HSE06 ΔSCF on r2SCAN+rVV10 geometries predicts that a surface Hf atom (bonded to 6 O, and to N of the adsorbate; 0.9 Å below the adsorbate-free surface's top heavy atom) beside reacted SiMe2(NMe2)2 (split into C4H12NSi (on Hf and O) and C2H6N (on Hf)) on bare monoclinic HfO2(-111) (coverage 0.76 per nm²) (remark: its lab check passed, but had no case like this; other products may be lower; less sure for a transition metal in a compound) has a core-level Hf 4f7/2 binding-energy shift (relative to the substrate's own line) of 0.31 eV.